First-principles data

With PET-MAD-S 1.6 (machine-learned potential), we obtain for Ge2 Y1 Zn2 in Cmcm a Voigt–Reuss–Hill shear modulus of 36.58 GPa, a Hill Young's modulus EH of 94.39 GPa, a Hill-averaged Poisson ratio of 0.290, a longitudinal wave velocity of the polycrystalline aggregate of 4.338 km s⁻¹, a transverse wave speed cT in a polycrystalline solid of 2.359 km s⁻¹ and a Debye temperature ΘD from the average sound velocity of 296.6 K.
Calculations on a neutral O vacancy (next to 1 Hf and 2 Sn) in Ge1 Hf1 O8 Sn2 in P-4m2 (periodic cell with 24 atoms) with DD-r2SCANH yield a calculated width of the largest electronic gap close to EF of 3.964 eV and a calculated energy gap between occupied and unoccupied states of 3.964 eV.
With DFT-HSE06, we obtain for Mg1 Mo1 Se4 in P2/c a calculated energy band gap of 0.0 eV.
With DFT-PBEsol, we obtain for the (100) surface plane of Ba1 Co1 Si2 in Pmmn (9.7 Å thick) a WF of 3.2 eV.
Calculations on Br1 I1 O1 Y2 in C2/m with rev-vdW-DF2 (remark: doubtful: the gap is so narrow that the bands may be crossed or inverted) yield a calculated energy band gap of 0.0 eV.
With DFT (LDA), we obtain for Pd3PtSe8 in R-3 a density of states within about 0.4 eV of the Fermi energy of 0.564 states/eV per atom.
Calculations on Al1 As5 B2 Ga2 in R3m with DFT-r2SCAN yield an average electron effective mass of 0.22 m_0.
With r2SCAN-L, we obtain for a neutral Pt vacancy (next to 7 Ag and 5 Pt) in Ag5 Pt7 in P2/m (24-atom host supercell, Pt-rich regime) (remark: doubtful: it includes the strain energy of another functional's geometry) a defect formation enthalpy ΔHf of 0.7 eV.